Computed values

At the r2SCAN+rVV10 level, CsS4Sb2 in P-1 shows a V_zz(Cs) of -4.90 ×10²¹ V/m², an EFG asymmetry parameter η at the Cs site of 0.33, a size of the Cs NMR quadrupolar coupling C_Q of 0.407 MHz and a highest Cs NQR frequency of 0.086 MHz. According to r²SCAN, GaNi9Zr2 in P4/mmm has a V_zz(Zr) of 0.61 ×10²¹ V/m², an EFG asymmetry parameter η at the Zr site of 0.00, a size of the Zr NMR quadrupolar coupling C_Q of 2.62 MHz, a highest Zr NQR frequency of 0.785 MHz, a V_zz(Ga) of -0.50 ×10²¹ V/m² and an EFG asymmetry parameter η at the Ga site of 0.00. At the r²SCAN level, AsGe3La2Pt4 in P-4m2 shows a V_zz(La) of -2.50 ×10²¹ V/m², an EFG asymmetry parameter η at the La site of 0.35, a size of the La NMR quadrupolar coupling C_Q of 12.4 MHz, a highest La NQR frequency of 2.63 MHz, a V_zz(As) of -6.82 ×10²¹ V/m² and an EFG asymmetry parameter η at the As site of 0.00. At the r²SCAN level, Lu7Pd2Te2 in Imm2 shows a V_zz(Pd) of 10.5 ×10²¹ V/m², an EFG asymmetry parameter η at the Pd site of 0.35, a size of the Pd NMR quadrupolar coupling C_Q of 167 MHz and a highest Pd NQR frequency of 49.0 MHz. At the r²SCAN level, V6W5Al in Immm shows a V_zz(Al) of 0.29 ×10²¹ V/m², an EFG asymmetry parameter η at the Al site of 0.10, a size of the Al NMR quadrupolar coupling C_Q of 1.03 MHz and a highest Al NQR frequency of 0.309 MHz. According to r²SCAN, Zr2MoPt in P4/mmm has a V_zz(Zr) of 3.10 ×10²¹ V/m², an EFG asymmetry parameter η at the Zr site of 0.00, a size of the Zr NMR quadrupolar coupling C_Q of 13.2 MHz, a highest Zr NQR frequency of 3.96 MHz, a V_zz(Mo) of 7.35 ×10²¹ V/m² and an EFG asymmetry parameter η at the Mo site of 0.00. At the r²SCAN level, AlIrRuY2 in Imm2 shows a V_zz(Al) of 4.59 ×10²¹ V/m², an EFG asymmetry parameter η at the Al site of 0.52, a size of the Al NMR quadrupolar coupling C_Q of 16.3 MHz and a highest Al NQR frequency of 4.66 MHz. At the r2SCAN+rVV10 level, As5ITe7 in Cm shows a V_zz(I) of 69.4 ×10²¹ V/m², an EFG asymmetry parameter η at the I site of 0.31, a size of the I NMR quadrupolar coupling C_Q of 1155 MHz and a highest I NQR frequency of 340 MHz.